Q: What does r²SCAN+rVV10 give for free-standing wz-GaN(0001) (bulk space group P6_3mc, thickness of 6 cation layers) (2×2 lateral cell of 35 Å², positive face decorated with OH⁻ and negative face with H⁺, 1 per face per cell) (remark: not checked against measurements; without spin, though a triplet is lower in r2SCAN+rVV10; it may have no barrier to the lower form; only metastable)?
A: The average bond length of 4-fold coordinated N at the positive polar surface is 1.97 Å, the average net atomic charge (Bader) of nitrogen with 4 cation neighbors at the polarization's positive face is -1.58 e, the mean bond length ⟨d⟩ between OH and its 2 cation neighbours on the face with positive bound charge is 2.05 Å and the ⟨q_Bader⟩ for OH coordinated by 2 cations on the positive polar face is -0.71 e.